Simulation summary

tetragonal BaRhSn5 (P4/mmm, #123) by r²SCAN => average Bader volume per Ba atom 24.4 Å³, average Bader volume per Rh atom 21.3 Å³, average Bader volume per Sn atom 27.6 Å³